First-principles data

amorphous InGaZnO4 generated with a cooling rate of 270 K/ps, O atom (bonded to 2 Ga and 1 Zn; 3.68 Å from the defect) at an O vacancy (charge 0; the missing O was bonded to 1 In and 2 Zn; nearest metals Zn at 1.4 Å, In at 1.7 Å, Zn at 1.8 Å, In at 3.2 Å and Zn at 3.5 Å) by HSE06 on r2SCAN geometries (remark: such values missed their lab check; a learned potential made the glass; the structure isn't a minimum in HSE06) -> quadrupole coupling C_Q of ¹⁷O 4.97 MHz